[DFT (LDA)] (10-10) AlIn2As3 surface (P-3m1, trigonal), film thickness 13.6 Å (remark: doubtful: it includes the strain energy of another functional's geometry): γ_surf = 0.84 J/m^2
[hybrid DFT (HSE06)] (110) CdPb2SeTe2 surface (C2/m, monoclinic), film thickness 8.3 Å: average distance from each atom to its closest neighbor = 2.809 angstrom, extent of the slab's atomic coordinates along the surface normal = 7.159 angstrom, smallest interatomic separation = 2.676 angstrom
[r2SCAN+rVV10] TaHfS2Se2, substitutional antimony on the hafnium site in a sheet, on 1 of 6 sublattice sites (remark: doubtful: a missing or small moment may come from starting with too little spin, or none): calculated energy gap between occupied and unoccupied states = 0.000 eV
[optB86b-vdW] TiAl (titanium monoaluminide) (Pmma, orthorhombic), substitutional zirconium on the titanium site (next to 6 Al and 6 Ti), on 1 of 16 sublattice sites (remark: doubtful: it includes the strain energy of another functional's geometry): substitution energy E_sub = 0.23 eV
[DFT (r2SCAN)] GaScY2C2O2 (P2/m, monoclinic): density ρ = 4.930 g/cc, average distance from each atom to its closest neighbor = 2.154 angstrom, a-axis length = 6.048 angstrom, lattice constant b = 3.514 angstrom, lattice constant c = 11.23 angstrom, lattice parameter β (conventional cell) = 100.4 °
[DFT (PBEsol)] zircon-type lutetium vanadate, substitutional germanium on the vanadium site, on 1 of 6 sublattice sites: calculated largest energy gap near the Fermi level = 2.947 eV, calculated energy gap between occupied and unoccupied states = 0.025 eV [lab value: undoped LuVO4 (I41/amd): band gap = 3.8 eV (single crystal)]
[TM] AlGa2AsSe3 (Cm, monoclinic), substitutional tin on the aluminum site, on 1 of 6 sublattice sites: calculated largest energy gap near the Fermi level = 0.563 eV, calculated energy gap between occupied and unoccupied states = 0.000 eV
[DFT (r2SCAN)] ZrTa2Ir2Ga2 (R-3m), (10-11) surface, 7.4 Å film: D(E) averaged from about 0.2 eV below to about 0.2 eV above EF = 0.648 states/eV per atom
[HISS] Sn7Ge2Si5 (Imm2): D(E) averaged from about 0.4 eV below to about 0.4 eV above EF = 0.036 states/eV per atom
[r2SCAN+SOC] (100) Zn4CuIr3 surface (I4/mmm, tetragonal), film thickness 4.2 Å: E_vac − EF = 4.64 eV
[DFT (r2SCAN)] (100) PtCo2 surface (C2/m, monoclinic), film thickness 7.7 Å: γ_surf = 2.21 J/m^2
[DFT (r2SCAN)] V3Ga2C (P4132), In substituting for Ga, 1 in 8: calculated energy gap between occupied and unoccupied states = 0.000 eV